First-principles data

According to optB88-vdW, Ca2Ir4ZnGe3 (space group P-4m2) (remark: doubtful: it includes the strain energy of another functional's geometry) has a ΔH<sub>f</sub> of -0.63 eV/atom. According to r2SCAN, Hf4GaGeSi2 (space group P-6m2) has a B<sub>0</sub> of 113 GPa. At the MS-PBEl level, B2 Nb4 Se1 Ti1 (space group P-6m2) shows a density of electronic states g(E) within roughly 0.2 eV on either side of the Fermi level of 0.688 states/eV per atom. According to rev-vdW-DF2, B3 Ba2 N6 Na1 Sr2 (space group Fmmm) has a harmonic average of the effective mass of holes over crystal directions of 0.705 m_0. According to rev-vdW-DF2, Cr1 F6 (space group R-3) (+1.5% biaxial strain in the (11-20) plane) has a strain energy of -0.480 meV atom⁻¹ and a mean in-plane normal stress in the tension-positive convention of 0.379 GPa. According to PBEsol, C1 Ta1 Ti2 (space group P6<sub>3</sub>/mmc) (at 5 GPa) has a density of electronic states g(E) within roughly 0.2 eV on either side of the Fermi level of 0.888 states/eV per atom. At the r2SCAN level, Co6RhNi (space group Pmm2) shows a magnetic moment of 1.52 μB per atom. According to PBEsol, La4Ni3PtO10 (space group P-1) (remark: doubtful) has a V/N of 12.5 Å³/atom. At the optB86b-vdW+U level, Cr1 O3 Si1 (space group Pmma) (spins parallel) shows a calculated E<sub>gap</sub> of 2.02 eV. At the r2SCAN+SOC level, Ni9 Ti1 Y1 Zr1 (space group R3m) (+2% biaxial strain in the (0001) plane) shows a V/N of 13.3 Å³/atom. At the PET-OMat-S (machine-learned potential) level, Mg4 Pd3 Zn1 (space group R-3m) shows a C44 of 24.61 GPa, a VRH Poisson's ratio of 0.354, a longitudinal sound speed in the polycrystalline material of 4.383 km/s, a transverse sound velocity v<sub>t</sub> of the polycrystalline aggregate of 2.085 km/s and a Debye temperature derived from elastic moduli of 274.1 K. At the WC level, Fe4 In1 Ti1 (space group F-43m) (+0.8% biaxial strain in the (111) plane) (remark: doubtful) shows a calculated E<sub>gap</sub> of 0.00 eV. According to SevenNet-0+D3(BJ) (machine-learned potential), Li1 O6 Sc1 Zr2 (space group R3) has a lowest optical-branch frequency at the BZ center (negative for an imaginary mode) of 163.6 cm^-1. According to GW (G₀W₀@HSE06), Al1 Cs1 S2 (space group C2/c) has a calculated E<sub>gap</sub> of 5.66 eV. At the r2SCAN level, Ir1 Mo2 Pt5 (space group Amm2) (+2% biaxial strain in the (001) plane, other dimensions held) shows an average distance from each atom to its closest neighbor of 2.725 Å, a distance from molybdenum to the closest atom in its first coordination shell of 2.771 Å and a longest Mo–neighbour distance in the first coordination sphere of 2.832 Å. According to HSE06+D3, Sb4O2S2TeSe (space group P-1) (P-1 order with 67% unlike pairs) has a V/N of 24.1 Å³/atom.